Computed values

* loss of one H atom from adsorbed AlH(CH3)2F to the surface, forming Al(CH3)2F* and H*, on Al-terminated Al3Ti(110): rev-vdW-DF2 d(Al–H) at the transition state for the bond being cleaved 2.06 Å, imaginary frequency of the transition state (magnitude, rigid slab) 178 cm⁻¹, net atomic Bader charges summed over the adsorbate in the transition state -1.60 e, ZPE correction to the forward barrier -0.06 eV
* reaction AlH(N(CH3)2)* → Al(N(CH3)2)* + H* on Al-terminated θ-CuAl2(001): rev-vdW-DF2 d(Al–H) at the transition state for the bond being cleaved 2.67 Å, imaginary frequency of the transition state (magnitude, rigid slab) 74 cm⁻¹, net atomic Bader charges summed over the adsorbate in the transition state -1.05 e, ZPE correction to the forward barrier -0.04 eV
* loss of one H atom from adsorbed AlH(CH3)I to the surface, forming Al(CH3)I* and H*, on Al-terminated Al3Ta(110): rev-vdW-DF2 d(Al–H) at the transition state for the bond being cleaved 2.50 Å, imaginary frequency of the transition state (magnitude, rigid slab) 348 cm⁻¹, net atomic Bader charges summed over the adsorbate in the transition state -0.98 e, ZPE correction to the forward barrier -0.06 eV
* the reaction AlHCl* → AlCl* + H* on Al/Ni-terminated NiAl(110): rev-vdW-DF2 d(Al–H) at the transition state for the bond being cleaved 2.44 Å, imaginary frequency of the transition state (magnitude, rigid slab) 319 cm⁻¹, net atomic Bader charges summed over the adsorbate in the transition state 0.37 e, ZPE correction to the forward barrier -0.05 eV